DFT results

antiparallel bilayer of BN sliding from Ab Ba to Ab Cb stacking, stacking written from the bottom layer up, anion sites capitalized by DFT-LDA (remark: not checked against measurements) -> lattice parameter fixed to that of the isolated monolayer 2.489 Å, sliding barrier (out of Ab Ba stacking) 4.99 meV per unit cell, sliding barrier per area (out of Ab Ba stacking) 0.930 meV/Å², sliding barrier (out of Ab Cb stacking) 2.32 meV per unit cell, peak interlayer shear stress (out of Ab Ba stacking) 288 MPa
5-layer stack of WS2 in AbA CaC AcA BaB AbA stacking, stacking written from the bottom layer up, anion sites capitalized by optB86b-vdW (remark: not checked against measurements) -> lattice parameter fixed to that of the isolated monolayer 3.168 Å, layer-layer binding energy per vdW interface 25.25 meV/Å^2, electrostatic potential offset between vacuum plateaus (top minus bottom) 115.0 mV, out-of-plane 2D polarisation (positive upwards) 1.018 pC/m